DFT results

formula, system, theory, remark, ΔEB(Al 2p3/2) relative to the substrate line [eV], "Al 2p3/2 XPS shift due to initial-state effects, measured from the substrate's own peak [eV]", screening component of the substrate-referenced aluminum 2p3/2 binding-energy shift [eV]
clean α-Al2O3(0001) surface, "surface Al atom (bonded to 3 O, and to C and Al of the adsorbate; 0.4 Å above the adsorbate-free surface's top heavy atom) beside intact adsorbed AlEt3, surface coverage 0.73 nm⁻²", r²SCAN ΔSCF on r²SCAN+rVV10 geometries, "its lab check passed, but had no case like this; at best metastable, as a reacted form is lower", -0.60, -0.77, 0.17